First-principles data

Crystal & Space group & Method & Result & experiment \\
\hline
HfO$_8$Zr$_3$ & P1, #1 & r2SCAN shifted to the HSE06 gap & n (E ∥ c, λ = 589 nm) 2.15; refractive index n along [010] at λ = 589 nm 2.16; n (λ = 589 nm, E at 3° to a) 2.21 & - \\
CuHf$_2$Li$_3$Se$_6$ & C2/m, #12 & r2SCAN shifted to the HSE06 gap & n(589 nm, E ⊥ ab) 2.95; refractive index along the a axis at 589 nm 4.19; refractive index n along [010] at λ = 589 nm 4.45 & - \\
FrY5S8 & C2/m & r2SCAN+rVV10 shifted to the HSE06 gap & refractive index at 589 nm at 20° to the c axis 2.33; n (λ = 589 nm, E at 33° to a) 2.39; refractive index n along [010] at λ = 589 nm 2.43 & - \\
potassium dawsonite (KAl(CO$_3$)(OH)$_2$) & - & r2SCAN shifted to the HSE06 gap & refractive index along the a axis at 589 nm 1.49; refractive index n along [010] at λ = 589 nm 1.61; n (E ∥ c, λ = 589 nm) 1.58 & refractive index 1.544 (at 589 nm, greatest principal value), refractive index 1.502 (at 589 nm, least principal value) \\
Li4RuIrO6 & C2 & r2SCAN shifted to the HSE06 gap & refractive index n along [010] at λ = 589 nm 0.37; refractive index along the a axis at 589 nm 0.36; n(589 nm, E ⊥ ab) 2.01 & - \\
CaCl$_6$CrRb & P$\bar{3}$1c, #163 & r2SCAN+U+rVV10 shifted to the HSE06 gap & n$_o$(589 nm) 1.71; n (E ∥ c, λ = 589 nm) 1.69 & - \\
F$_6$H$_3$OP & P$\bar{1}$, #2 & r2SCAN+rVV10 shifted to the HSE06 gap & n (λ = 589 nm, E at 40° to a) 1.38; principal refractive index at 589 nm (40° from b) 1.40; n (λ = 589 nm, E at 51° to a) 1.41 & - \\
Br$_8$Ga$_2$Pb & C2/m, #12 & r2SCAN+rVV10 shifted to the HSE06 gap & refractive index n along [010] at λ = 589 nm 1.91; refractive index at 589 nm at 24° to the c axis 1.99; n (λ = 589 nm, E at 17° to a) 2.02 & - \\
BaVF7 & P21/m & r2SCAN shifted to the HSE06 gap & refractive index n along [010] at λ = 589 nm 1.74; n(589 nm) nearly ⊥ bc 1.74; refractive index at 589 nm at 4° to the c axis 1.76 & - \\
O$_6$ReScSr$_2$ & P2$_1$/c, #14 & r2SCAN shifted to the HSE06 gap & refractive index at 589 nm at 35° to the c axis 0.53; n (λ = 589 nm, E at 36° to a) 1.44; principal refractive index at 589 nm (45° from b) 2.58 & - \\
BrLaO$_5$Te$_2$ & I4/mmm, #139 & r2SCAN+rVV10 shifted to the HSE06 gap & n$_o$(589 nm) 2.56; n (E ∥ c, λ = 589 nm) 2.32 & - \\
orthorhombic ErTmAg$_{2}$Te$_{4}$ & Cmm2, no. 35 & r2SCAN+rVV10 shifted to the HSE06 gap & refractive index along the a axis at 589 nm 3.75; refractive index n along [010] at λ = 589 nm 3.75; n (E ∥ c, λ = 589 nm) 3.70 & - \\